Computed values

According to r²SCAN, Zn2Ti3O8 (space group #186) has an E_f of -2.78 eV per atom.
At the r²SCAN+rVV10 level, CeSn3 (space group #221) shows an E_f of -0.58 eV per atom. Measurements on it find a formation enthalpy of -0.5321 eV/atom (AuCu3 type, 298 K, DTA).